Computed values

Task: estimate the ωB97X-D3(BJ) result for the gas-phase ligand metathesis Sn(N(CH3)2)4 + Si2H6 → SnH(N(CH3)2)3 + CH3N(CH3)SiH2SiH3.
Answer: length of the newly formed Sn–H bond in the first product 1.71 Å, Mayer bond order (MBO) of the newly formed Sn–H bond in the first product 0.94, Hirshfeld stockholder charge on the first product's tin atom 0.60 e, distance between the newly bonded Si and N atoms in the second product 1.72 Å, Mayer bond index for the Si-N bond formed in the second product 1.12 and reaction-site Si charge in product 2 (Hirshfeld partitioning) 0.26 e